Calculated properties

Si-decorated Σ9 [1-10] (221) symmetrical tilt GB in CsCl-type RuAl (Si on Ru sites), 1.25 solute atoms/nm²; r²SCAN; shortest Si-Ru distance: 2.36 Å; shortest Si-Al distance: 2.46 Å; Bader charge of the Si solute: -0.24 e; expansion normal to the boundary, relative to the clean one: 0.02 Å
Si at the Σ7 (0001) twist grain boundary in hcp Ru, substituting for Ru, 2.26 solute atoms per nm²; r²SCAN (remark: the solute changed the boundary's structure); shortest Si-Ru distance: 2.40 Å; Bader charge of the Si solute: 0.43 e; expansion normal to the boundary, relative to the clean one: 0.00 Å